[r²SCAN+rVV10] hydroxylated α-cristobalite SiO₂(101) (single silanols, 4.9 OH/nm²), C atom (in CH4InO; bonded to 3 H and In) of the adsorbed product of the step O-InMe2* + H2O → O-InMe(OH)* + CH4 (earlier: InMe3 binds at O-H and loses Me as CH4), coverage 0.61 × 10¹⁴ cm⁻² (remark: the product may have lower forms): bond length C-H = 1.09 Å, bond length C-In = 2.13 Å, height above the adsorbate-free surface's top heavy atom = 2.5 Å